Q: What does ωB97X-D3(BJ) give for gaseous Cr(CO)5(PH3) (name: pentacarbonyl(phosphine)chromium)?
A: The maximum C-Cr-P angle is 179 degrees.